Calculated properties

Calculations on MnSb2 (I4/mcm) with MACE-MPA-0 (machine-learned potential) (remark: without LO-TO splitting) yield a highest phonon wavenumber at q = 0 (without LO–TO splitting) of 123 cm⁻¹.